Simulation summary

compound & space group & system & method & remark & result \\
\hline
F-terminated Si(100)-(2×1) (one F per dimer atom) & - & one impact of a neutral 75 eV Ar atom, incident along the normal, aimed at a point 0.1 Å from the highest atom, which is F, on a line that passes 0.11 Å from F 1.5 Å above the top and 0.60 Å from Si at the top, slab at 0 K, depths below the host's highest atom, negative above it & r2SCAN molecular dynamics & one trajectory, not a mean & potential energy change at 0.7 fs -0.01 eV; potential energy change at 4.1 fs 0.14 eV; potential energy change at 7.5 fs 2.16 eV; potential energy change at 11.1 fs 15.23 eV; potential energy change at 14.5 fs 31.29 eV; potential energy change at 16.4 fs 31.52 eV \\
interstitial In in a-SiCN:H with 21 at.% H & - & Fermi level at mid-gap & r2SCAN+rVV10 on r2SCAN geometries & not checked against measurements; the glass is a bond-switching model; the cell was lower at charge 0, which isn't counted; the guest binds to a flaw of the glass in some cells & equilibrium charge state 1 e \\
hexagonal TaSi2 & P6222 & vacancy-assisted yttrium migration, on Ta's site, paired with a vacancy of Ta, rich limits set by the pure elements or spontaneous vacancies, ignoring other compounds & optB86b-vdW on r2SCAN geometries & the same calculation in r2SCAN missed its lab check; an upper bound; diffusion in real samples may be far faster & diffusion activation energy at the equilibrium vacancy concentration under Ta-rich conditions 8.45 eV; diffusion activation energy at the equilibrium vacancy concentration under Si-rich conditions 7.09 eV \\
GaAs & - & antisite gallium on the arsenic sublattice complexed with arsenic-site nitrogen, charge +1, spin 1/2, about C1 symmetry, nucleus: Ga with 3 As at 2.43 to 2.45 Å and 1 Ga at 2.56 Å, 2.56 Å from the atom with the most spin & HSE & the isotropic part lacks core polarization & gallium-69 hyperfine parameter along the principal axis of weakest coupling 152 MHz; intermediate-magnitude principal value of the ⁶⁹Ga hyperfine tensor 153 MHz; principal value of A(⁶⁹Ga) with the greatest magnitude 348 MHz \\
monoclinic HfO2 & P21/c & hafnium-site calcium complexed with an oxygen monovacancy, charge -1, spin 1/2, on the O site with 3 Hf at a mean 2.08 Å, about C1 symmetry, nucleus: Hf with 6 O at 2.04 to 2.23 Å, 3.44 Å from the atom with the most spin & r2SCAN on HSE06 geometries & hardly checked against measurements for such a metal; the orbital term is left out, and may be large; the isotropic part lacks core polarization & isotropic hyperfine coupling constant of ¹⁷⁷Hf 107 MHz; dipolar ¹⁷⁷Hf hyperfine coupling constant T (A∥ = a_iso + 2T) 10.4 MHz \\
alpha-quartz SiO2 & - & silicon-site hafnium complexed with oxygen-site sulfur, charge +3, spin 1/2, about C1 symmetry, nucleus: Hf with 6 O at 1.89 to 2.56 Å, part of the defect, 3.84 Å from the atom with the most spin & DD-PBE0 on HSE06 geometries & the isotropic part lacks core polarization & isotropic hyperfine coupling constant of ¹⁷⁷Hf -0.84 MHz; dipolar ¹⁷⁷Hf hyperfine coupling constant T (A∥ = a_iso + 2T) 0.17 MHz \\
amorphous In-Ga oxide (In:Ga = 1:5) & - & O atom (bonded to 3 Ga; 2.73 Å from the defect) at an O vacancy holding two H (charge +2; as one H on metal and a hydroxyl; the missing O was bonded to 1 In and 2 Ga; nearest metals Ga at 1.8 Å, Ga at 1.9 Å, In at 2.3 Å, Ga at 3.1 Å and Ga at 3.3 Å) & LAK on r2SCAN geometries & such values missed their lab check; a learned potential made the glass & electric quadrupole coupling constant C_Q of the O-17 nucleus 4.34 MHz \\
2D TaOF2 (monolayer, NbOI2 prototype) & - & relaxed from a polar start & GGA-PBEsol & not checked against measurements; it has no polar well & valence band edge E_v relative to the vacuum above the top surface -5.570 eV; conduction band minimum relative to the top vacuum level -5.410 eV \\
amorphous In-Ga-Zn-O (In:Ga:Zn = 3:1:1) & - & Ga atom (with a share of the trapped electrons; neighbours O at 1.86, 1.90 and 1.92 Å; nearest metal In at 2.66 Å; 1.82 Å from the defect) at an O vacancy (charge 0; the missing O was bonded to 2 In and 1 Ga; nearest metals In at 1.4 Å, Ga at 1.8 Å, In at 2.9 Å, In at 3.3 Å and Zn at 3.5 Å) & r²SCAN & a learned potential made the glass; includes a lasting rearrangement of the glass & n_s(defect) − n_s(no defect) within the same atom's sphere 0.06 \\
orthorhombic Si2N2O & Cmc21 & nitrogen-site carbon, net spin 0 μB at charge +1 and 1 μB at charge 0 & r²SCAN & a lower electronic state was found; one charge would lose its carrier to a band & configuration-coordinate difference ΔQ between the q = +1 and q = 0 equilibrium geometries 1.11 amu^½ Å; ΔR_max between charge states +1 and 0 0.14 Å \\
Si-site vacancy in the interface region of Al2O3 on a 4H-SiC(0001) substrate & - & 0.8 Å into the 4H-SiC from interface 1, the Si face, (0001), of 4H-SiC against Al2O3, at a site bonded to 3 C + 1 O & HSE & one site in one model; the defect moves or rebonds away from this site & spin-only total magnetic moment of the supercell, charge state -3 1 μB; shortest distance between neighbouring atoms across the vacancy, O-C, charge state -3 2.80 Å; Hirshfeld spin moment of the O atom carrying the most spin, charge state -3 0.35 μB \\
clean Cu(111) & - & O atom (bonded to C and Hf, and to Cu of the surface; one of 2 alike) of intact adsorbed Hf(OtBu)4, coverage 0.67 per nm² & PBEsol ΔSCF on r2SCAN+rVV10 geometries & its lab check passed, but had no case like this & O 1s binding energy (referenced to the Fermi level, calibrated to one measured line) 530.78 eV \\
wurtzite-structured ZnO(0001) thin film with rhenium (0001) top and bottom electrodes shorted together & - & 8 cation planes thick, hcp Re strained to fit the film, single domain, at the interface that the polarization points toward & r2SCAN+rVV10 & not checked against measurements; an interface reacted & distance between the film's outermost cation plane and the first electrode plane 2.47 Å; interface-plane rumpling on the electrode side 0.06 Å; Bader charge per unit area of the electrode half nearer the interface -0.84 e/nm²; average Bader charge per O atom in the film's outermost O layer -1.24 e; maximum protrusion of film oxygen beyond the film's outermost cations -0.70 Å \\
amorphous gallium-zinc oxide (2:1 Ga:Zn) & - & O atom (of those within 4 Å) whose 1s level changes most at an O vacancy holding one H (charge -1; with two electrons trapped on metals) & LAK on r2SCAN geometries & such values missed their lab check; a learned potential made the glass; some sites may ionize in a larger cell; some sites include a lasting rearrangement of the glass & unsigned ¹⁷O QCC (C_Q), avg. of 26 sites 4.56 MHz; ¹⁷O C_Q magnitude (min of 26 sites) 2.19 MHz; ¹⁷O NMR quadrupolar coupling magnitude abs(C_Q), highest of 26 sites 5.77 MHz; standard deviation (1σ) of the magnitude of the ¹⁷O quadrupolar coupling constant C_Q over 26 sites 0.95 MHz; ¹⁷O C_Q magnitude (mean of the 11 sites with 2 Ga and 1 Zn neighbors) 4.88 MHz; ¹⁷O C_Q magnitude (mean of the 3 sites with 2 Ga and 2 Zn neighbors) 3.11 MHz \\
monoclinic ZrO2 & P21/c & Mg on Zr's site next to interstitial H, charge 0, spin 1/2, about C1 symmetry, nucleus: Mg with 6 O at 2.05 to 2.35 Å and 1 H at 2.12 Å, part of the defect, 2.56 Å from the atom with the most spin & DD-PBE0 on HSE06 geometries & this charge is never the stable one & e²qQ/h for ²⁵Mg -4.85 MHz; Voronoi spin population of the atom 0.002 electrons \\
TS2 (Si–N hydrolysis assisted by H3PO4, SiCN model cluster Si(OH)3-NHSi(CH3)3, aqueous phase) & - & 3 further explicit waters, etchant at 1 mol/L, associative path; at this point: H transfer & B3LYP-D4/C-PCM & - & interatomic distance r(Si-N) for the bond to the departing group 1.958 Å; modulus of the imaginary frequency ω_i 629 1/cm \\
Si–Br bond cleavage in SiH3-Br by HF2⁻ in aqueous solution & - & 3 further explicit waters, etchant at 1 mol/L, associative path & PBE0-D3(BJ)/SMD//B3LYP-D4 & this method missed its lab check; no saddle was found, so a constrained structure stands in for it & ΔG of TS2 vs. separated reactants (Si–Br cleavage, 25 °C) -19.2 kJ mol⁻¹ \\
α-Al2O3 & - & aluminum-site carbon complexed with an interstitial hydrogen atom, in its lowest form at each charge & HSE & not checked against measurements & ΔE^f (q = 0, hydrostatic, ΔV/V_0 = -1.5%) 40 meV; ΔE^f (q = 0, hydrostatic, ΔV/V_0 = +1.5%) -46 meV; change in defect formation energy at -2% biaxial strain in the (001) plane for charge state 0 -329 meV; change in defect formation energy at +2% biaxial strain in the (001) plane for charge state 0 265 meV; ΔE_form (-1% strain, uniaxial stress ∥ [100], q = 0, most stable orientation) -54 meV; ΔE_form (+1% strain, uniaxial stress ∥ [100], q = 0, most stable orientation) 49 meV \\
amorphous indium-zinc oxide (1:5 In:Zn) & - & O atom (bonded to 4 Zn; 3.35 Å from the defect) at an O vacancy with one H 2.3 Å away (charge -1; as H on metal; the missing O was bonded to 1 In and 4 Zn; the metals nearest to the vacant site are Zn at 1.5 Å, Zn at 1.7 Å, Zn at 2.0 Å, Zn at 2.4 Å and In at 2.4 Å) & r²SCAN & not checked against measurements; a learned potential made the glass; it may ionize in a larger cell; metals trap two of the electrons, and in HSE06 such forms are almost never as stable as charge +1; without the cell's charged background, about 0.2 eV higher per unit of positive charge; with the core hole its sign may differ & O 1s BE shift (initial state only) vs. mean O BE of the defect-free film -0.28 eV; defect-induced initial-state shift in the O 1s binding energy of the same atom -0.13 eV \\
SiHI2 on the Si/Ti-terminated C54 TiSi2(131) surface (a < b < c setting) & - & - & rev-vdW-DF2 & some starts fell apart, so it may be short-lived & d_min(I–Ti), adsorbate I to surface Ti 2.71 Å; d_min(Si–Ti), adsorbate Si to surface Ti 2.52 Å; nearest-neighbour distance from adsorbate Si to surface Si 2.88 Å; longest intra-adsorbate I-Si bond length 2.89 Å; silicon–hydrogen bond length in the adsorbate 1.50 Å \\
SiH2CH3* → SiHCH3* + H* on Si-terminated HfSi(210) (b < c < a) & - & - & optB88-vdW//rev-vdW-DF2 & the same calculation in rev-vdW-DF2 missed its lab check & activation energy (E_a) relative to the adsorbed reactant state 0.30 eV \\
amorphous indium-gallium oxide (1:2 In:Ga) & - & O atom (of a hydroxyl; neighbours Ga at 1.91 Å (which has 5 O), Ga at 2.07 Å (5 O), In at 2.31 Å (6 O); H at 1.003 Å; 1.0 Å from the defect) at interstitial H (charge +1; as a hydroxyl; nearest metals Ga at 2.3 Å, Ga at 2.5 Å, Ga at 2.6 Å, In at 2.8 Å and In at 2.9 Å) & LAK with a full core hole on r2SCAN geometries & such values missed their lab check; a learned potential made the glass & O K-edge XAS onset shift vs. the same atom in the defect-free structure 2.10 eV; shift in the center of gravity of the O K-edge absorption relative to the same atom without the defect 1.12 eV \\
ScAl7N8 & Cm & Pd on Al's site, an ordered alloy, on the 2a site with 4 N neighbours at a mean 1.91 Å & r²SCAN & - & d_NN(Pd–N) at q = +2 1.95 Å; off-centre displacement of the Pd atom at charge +2 0.32 Å; d_NN(Pd–N) at q = -1 2.15 Å; off-centre displacement of the Pd atom at charge -1 0.15 Å; d_NN(Pd–N) at q = -2 2.15 Å; off-centre displacement of the Pd atom at charge -2 0.31 Å \\
exchange reaction MoF5(g) + BCl3(g) → MoClF4(g) + BCl2F(g) & - & - & r2SCAN-D4//ωB97X-D3(BJ) & not checked against measurements & enthalpy of reaction at 298 K -63.7 kJ mol⁻¹ \\
GaN & - & gallium-site cadmium complexed with a nitrogen monovacancy, charge +1, spin 1/2, about Cs symmetry, nucleus: Ga with 3 N at 1.89 Å, 3.24 Å from the atom with the most spin & r2SCAN on HSE06 geometries & this charge is never the stable one; the isotropic part lacks core polarization; in a test radical the isotropic part was over 25% off the all-electron value & ⁶⁹Ga isotropic hyperfine coupling -21.1 MHz; b(⁶⁹Ga) (axial hf term, A∥ = a + 2b) 19.3 MHz \\
Rh(CH2CHCH2)(CO)2* → Rh(CH2CHCH)(CO)2* + H* elementary reaction on Si-terminated MnP-type RhSi ((011) facet, axes b < a < c) with an Cl precoverage of 7.6 per nm² & - & 1.58 nm² cell & rev-vdW-DF2 & the layer rearranges into a higher form than its reference, and a lower one may exist; the barrier may be too low, as DFT didn't follow the whole path & transition-state C–H bond length for the bond being broken 1.57 Å; TS imaginary mode frequency with a frozen slab (absolute value) 761 1/cm; net charge on the adsorbate at the saddle point (Bader partitioning) -0.66 e; ΔE_ZPE‡ for the forward reaction -0.21 eV \\
gaseous AlH2(tBu) & - & name: (tert-butyl)dihydridoaluminium & binary-encounter-Bethe (BEB) theory on G0W0 levels//ωB97X-D3(BJ) & not checked against measurements & ⟨σ_ion v⟩ for Maxwellian electrons at kT_e = 2 eV 4.1e-16 m³/s; ⟨σ_ion v⟩ for Maxwellian electrons at kT_e = 3 eV 3.4e-15 m³/s; ⟨σ_ion v⟩ for Maxwellian electrons at kT_e = 5 eV 2.3e-14 m³/s; ⟨σ_ion v⟩ for Maxwellian electrons at kT_e = 10 eV 1.2e-13 m³/s \\
amorphous In-Ga-Zn-O (In:Ga:Zn = 1:1:2) & - & Zn atom (neighbours O at 1.94, 1.98 and 2.08 Å; H at 1.66 Å; nearest metal Zn at 2.68 Å; 1.66 Å from the defect) at an O vacancy holding one H (charge +1; as H on metal; the missing O was bonded to 1 In and 2 Zn; nearest metals Zn at 1.9 Å, Zn at 1.9 Å, In at 2.8 Å, Ga at 3.2 Å and Ga at 3.4 Å) & r²SCAN & such values missed their lab check; a learned potential made the glass & C_Q(⁶⁷Zn) 18.9 MHz; electric field gradient asymmetry parameter 0.58 \\
anatase TiO2 & I41/amd & Y on Ti's site next to interstitial H, charge +1, spin 1/2, about Cs symmetry, nucleus: O with 3 Ti at 1.92 to 1.99 Å, 2.69 Å from the atom with the most spin, mean of 2 alike & r2SCAN on HSE06 geometries & a lower, rearranged state exists; in a test radical the isotropic part was over 25% off the all-electron value & ¹⁷O hyperfine coupling (A_xx + A_yy + A_zz)/3 -11.8 MHz; anisotropic part b of the ¹⁷O hyperfine interaction (A∥ = a_iso + 2b) -7.93 MHz \\
F diffusion along the Σ5 (001) twist grain boundary in bcc W & - & - & GGA-PBEsol & the same calculation in r2SCAN missed its lab check & E_m(F_i) along [310] 0.81 eV; E_m(F_i) along [-130] 0.81 eV \\
AlN & - & aluminum-site germanium complexed with a nitrogen monovacancy, net spin 0 μB at charge 0 and 1 μB at charge -1, in a metastable form at charge 0 & r²SCAN & one charge is never the lowest (negative U); such values missed their lab check & ΔE_rel at q = 0, initial geometry q = -1 0.77 eV; dimensionless Huang–Rhys coupling constant S for the defect relaxing in charge state 0 from its charge -1 geometry 15; 1D effective phonon energy ħΩ, charge 0, 0/-1 CCD 44 meV; ΔE_rel at q = -1, initial geometry q = 0 0.77 eV; dimensionless Huang–Rhys coupling constant S for the defect relaxing in charge state -1 from its charge 0 geometry 14; 1D effective phonon energy ħΩ, charge -1, 0/-1 CCD 46 meV \\
amorphous Ga2O3 & - & O atom (neighbours Ga at 1.82 Å (which has 4 O), Ga at 1.84 Å (5 O), Ga at 2.34 Å (4 O); 2.8 Å from the defect) at an O vacancy (charge 0; the missing O was bonded to 3 Ga; nearest metals Ga at 1.7 Å, Ga at 1.7 Å, Ga at 2.1 Å, Ga at 3.1 Å and Ga at 3.2 Å) & LAK ΔSCF on r2SCAN geometries & not checked against measurements; a learned potential made the glass & O 1s binding energy relative to the average for oxygen in the defect-free film -0.82 eV \\